First-principles data

Formula; Space group; Theory; Result
C8H20Br2N2; P21/c; r2SCAN+rVV10; "electrons per atom (filled shells, Br 4p) 5.7; band centre from the valence band top (filled shells, Br 4p) -0.35 eV"
Ca₅VO₆; C2/m, #12; r2SCAN+U; "electrons per atom (filled shells, V 3d) 3.5; band centre from the valence band top (filled shells, V 3d) -0.91 eV; electrons per atom (filled shells, O 2p) 5.4; band centre from the valence band top (filled shells, O 2p) -3.48 eV"
MgGeWO6; P-31c; r2SCAN; "electrons per atom (filled shells, O 2p) 5.0; band centre from the valence band top (filled shells, O 2p) -2.39 eV"
Sr5Ge2Bi2; Cmce; r2SCAN+rVV10; "electrons per atom (filled shells, Bi 6p) 4.8; band centre from the Fermi level (filled shells, Bi 6p) -1.29 eV"
Nb₂VB₄; Immm, #71; r2SCAN; "electrons per atom (filled shells, Nb 4d) 4.1; band centre from the Fermi level (filled shells, Nb 4d) -3.37 eV; electrons per atom (filled shells, V 3d) 3.8; band centre from the Fermi level (filled shells, V 3d) -2.88 eV; electrons per atom (filled shells, B 2p) 2.5; band centre from the Fermi level (filled shells, B 2p) -5.25 eV"
Zr₂TeSe; P4mm, #99; r2SCAN; "electrons per atom (filled shells, Se 4p) 4.5; band centre from the Fermi level (filled shells, Se 4p) -4.82 eV"
Sr3NiGa10; Pmmm; r2SCAN; "electrons per atom (filled shells, Ni 3d) 8.9; band centre from the Fermi level (filled shells, Ni 3d) -1.86 eV; electrons per atom (filled shells, Ga 4s) 1.1; band centre from the Fermi level (filled shells, Ga 4s) -6.53 eV; electrons per atom (filled shells, Ga 4p) 2.4; band centre from the Fermi level (filled shells, Ga 4p) -2.83 eV"
Mg3Zn8In; P3m1; r2SCAN; "electrons per atom (filled shells, Zn 3d) 10; band centre from the Fermi level (filled shells, Zn 3d) -7.99 eV; electrons per atom (filled shells, In 5s) 1.7; band centre from the Fermi level (filled shells, In 5s) -5.98 eV; electrons per atom (filled shells, In 5p) 3.4; band centre from the Fermi level (filled shells, In 5p) -3.86 eV"
SrRh₂O₄; Pnma, #62; r2SCAN; "electrons per atom (filled shells, Rh 4d) 7.3; band centre from the valence band top (filled shells, Rh 4d) -2.68 eV; electrons per atom (filled shells, O 2p) 5.0; band centre from the valence band top (filled shells, O 2p) -4.56 eV"
KHf(CO₃)(PO₄); P2₁, #4; r2SCAN; "electrons per atom (filled shells, K 3p) 6.0; band centre from the valence band top (filled shells, K 3p) -11.32 eV; electrons per atom (filled shells, Hf 5d) 1.7; band centre from the valence band top (filled shells, Hf 5d) -4.12 eV; electrons per atom (filled shells, C 2p) 1.4; band centre from the valence band top (filled shells, C 2p) -5.14 eV"
CoCr₂TiO₆; R3, #146; r2SCAN+U; "electrons per atom (filled shells, Co 3d) 7.2; band centre from the valence band top (filled shells, Co 3d) -2.65 eV; electrons per atom (filled shells, Cr 3d) 4.1; band centre from the valence band top (filled shells, Cr 3d) -2.33 eV; electrons per atom (filled shells, Ti 3d) 1.9; band centre from the valence band top (filled shells, Ti 3d) -4.14 eV"
Sr₃PdSn₃Bi₂; P-62m, #189; r2SCAN+rVV10; "electrons per atom (filled shells, Pd 4d) 9.4; band centre from the Fermi level (filled shells, Pd 4d) -3.17 eV; electrons per atom (filled shells, Sn 5s) 1.6; band centre from the Fermi level (filled shells, Sn 5s) -7.04 eV; electrons per atom (filled shells, Sn 5p) 2.9; band centre from the Fermi level (filled shells, Sn 5p) -2.62 eV"
BaCaF₄; P4/mmm, #123; r2SCAN; "electrons per atom (filled shells, Ba 5p) 5.9; band centre from the valence band top (filled shells, Ba 5p) -8.21 eV; electrons per atom (filled shells, F 2p) 5.8; band centre from the valence band top (filled shells, F 2p) -1.03 eV"
Sc₈PTe₃S₃; R-3m, #166; r2SCAN; "electrons per atom (filled shells, Te 5p) 4.7; band centre from the Fermi level (filled shells, Te 5p) -4.02 eV; electrons per atom (filled shells, S 3p) 4.7; band centre from the Fermi level (filled shells, S 3p) -5.68 eV"
Ca₆AgAl; I4/mmm, #139; r2SCAN; "electrons per atom (filled shells, Ag 4d) 9.9; band centre from the Fermi level (filled shells, Ag 4d) -4.75 eV; electrons per atom (filled shells, Al 3p) 3.5; band centre from the Fermi level (filled shells, Al 3p) -1.17 eV"
CaFeO3; Imma; r2SCAN+U; "electrons per atom (filled shells, Fe 3d) 5.6; band centre from the Fermi level (filled shells, Fe 3d) -6.19 eV; electrons per atom (filled shells, O 2p) 5.1; band centre from the Fermi level (filled shells, O 2p) -2.90 eV"
Ca2MnRhO6; C2/m; r2SCAN+U; "electrons per atom (filled shells, Mn 3d) 4.8; band centre from the Fermi level (filled shells, Mn 3d) -4.64 eV; electrons per atom (filled shells, Rh 4d) 7.0; band centre from the Fermi level (filled shells, Rh 4d) -3.57 eV; electrons per atom (filled shells, O 2p) 5.1; band centre from the Fermi level (filled shells, O 2p) -3.41 eV"
K4Pa3USe8; R-3m; r2SCAN+rVV10; "electrons per atom (filled shells, K 3p) 6.0; band centre from the Fermi level (filled shells, K 3p) -15.27 eV; electrons per atom (filled shells, Pa 6d) 2.5; electrons per atom (filled shells, Pa 5f) 1.8; band centre from the Fermi level (filled shells, Pa 5f) -0.91 eV; electrons per atom (filled shells, U 6d) 2.2"
SrLaO2I; Cmcm; r2SCAN+rVV10; "electrons per atom (filled shells, La 5d) 1.4; band centre from the valence band top (filled shells, La 5d) -1.62 eV; electrons per atom (filled shells, La 4f) 0.2; band centre from the valence band top (filled shells, La 4f) -0.75 eV; electrons per atom (filled shells, O 2p) 4.9; band centre from the valence band top (filled shells, O 2p) -0.97 eV"
Bi5Se8; F-43m; r2SCAN+rVV10; "electrons per atom (filled shells, Bi 6s) 1.9; band centre from the Fermi level (filled shells, Bi 6s) -10.32 eV; electrons per atom (filled shells, Bi 6p) 2.3; electrons per atom (filled shells, Se 4p) 4.5; band centre from the Fermi level (filled shells, Se 4p) -2.09 eV"
L12 ZrPt₃; -; r2SCAN; "electrons per atom (filled shells, Zr 4d) 2.9; band centre from the Fermi level (filled shells, Zr 4d) -4.68 eV; electrons per atom (filled shells, Pt 5d) 9.0; band centre from the Fermi level (filled shells, Pt 5d) -4.49 eV"
CsRb₄H₅; Immm, #71; r2SCAN+rVV10; "electrons per atom (filled shells, Cs 5p) 6.0; band centre from the valence band top (filled shells, Cs 5p) -8.17 eV; electrons per atom (filled shells, Rb 4p) 6.0; band centre from the valence band top (filled shells, Rb 4p) -10.62 eV; electrons per atom (filled shells, H 1s) 1.6; band centre from the valence band top (filled shells, H 1s) -0.55 eV"
Gd4Al4O11; P1; r2SCAN; "electrons per atom (filled shells, O 2p) 5.0; band centre from the valence band top (filled shells, O 2p) -5.72 eV"
SrGa₂O₄; P2₁/c, #14; r2SCAN; "electrons per atom (filled shells, Ga 4s) 0.5; band centre from the valence band top (filled shells, Ga 4s) -5.17 eV; electrons per atom (filled shells, Ga 4p) 0.8; band centre from the valence band top (filled shells, Ga 4p) -2.97 eV; electrons per atom (filled shells, O 2p) 5.1; band centre from the valence band top (filled shells, O 2p) -1.84 eV"